{"formula": "LiLu2NbO6", "sg": "P21/c, no. 14", "case": "+1.6% biaxial strain in the (010) plane, other dimensions held", "xc": "DFT (PBEsol)", "strain-induced change in total energy [meV per atom]": 3.853, "mean in-plane stress σ_∥ (positive = tensile) [GPa]": 3.258}
{"formula": "MnPt3", "sg": "P4/mmm", "case": "+0.8% biaxial strain in the (001) plane", "xc": "r2SCAN meta-GGA", "remark": "doubtful", "strain-induced change in total energy [meV per atom]": 1.828}
{"formula": "CaGa4O7", "sg": "C2/c, no. 15", "case": "+3% shear strain between [100] and [010]", "xc": "DFT (PBEsol)", "strain-induced change in total energy [meV per atom]": 0.778, "τ_shear [GPa]": 0.610}
{"formula": "FeCuC5N6O", "sg": "I4mm", "case": "+0.8% biaxial strain in the (110) plane", "xc": "MACE-MPA-0 (machine-learned potential)", "strain-induced change in total energy [meV per atom]": 0.435, "mean in-plane stress σ_∥ (positive = tensile) [GPa]": 0.419}
{"formula": "Y2CuZn4Ga3", "sg": "P-4m2, no. 115", "case": "+1% biaxial strain in the (100) plane", "xc": "SevenNet-0 (machine-learned potential)", "strain-induced change in total energy [meV per atom]": 0.638, "mean in-plane stress σ_∥ (positive = tensile) [GPa]": 0.561}
{"formula": "Nb3CoNi2Si3", "sg": "P3m1, no. 156", "case": "+1% biaxial strain in the (0001) plane", "xc": "DFT (PBEsol)", "strain-induced change in total energy [meV per atom]": 2.353, "mean in-plane stress σ_∥ (positive = tensile) [GPa]": 2.598}
{"formula": "Co2B", "sg": "I4/mcm, no. 140", "case": "+0.5% uniaxial strain along [110]", "xc": "PET-OMat-S (machine-learned potential)", "strain-induced change in total energy [meV per atom]": 0.183, "longitudinal stress in uniaxial tension (+) or compression (−) [GPa]": 1.439}
{"formula": "AlB2-type CrB2", "case": "+2% biaxial strain in the (0001) plane", "xc": "HSE06 hybrid DFT", "remark": "doubtful", "strain-induced change in total energy [meV per atom]": 13.78, "mean in-plane stress σ_∥ (positive = tensile) [GPa]": 13.30}
{"formula": "UBi2O6", "sg": "P-3m1, no. 164", "case": "+0.5% biaxial strain in the (0001) plane", "xc": "DFT (PBEsol)", "strain-induced change in total energy [meV per atom]": 0.530, "mean in-plane stress σ_∥ (positive = tensile) [GPa]": 1.221}
{"formula": "In2HfSiO7", "sg": "Cm, no. 8", "case": "-0.8% uniaxial strain along [001]", "xc": "r2SCAN meta-GGA", "strain-induced change in total energy [meV per atom]": 0.351, "longitudinal stress in uniaxial tension (+) or compression (−) [GPa]": -0.887}
{"formula": "ordered Sn0.5Si6.5Pb", "sg": "P-42m, no. 111", "case": "-1.2% biaxial strain in the (001) plane", "xc": "GFN1-xTB (tight binding)", "strain-induced change in total energy [meV per atom]": 2.250, "mean in-plane stress σ_∥ (positive = tensile) [GPa]": -1.213}
{"formula": "Pb4SnSe3Te2", "sg": "I4mm", "case": "-1% biaxial strain in the (001) plane", "xc": "DFT (PBEsol)", "strain-induced change in total energy [meV per atom]": 2.724, "mean in-plane stress σ_∥ (positive = tensile) [GPa]": -1.445}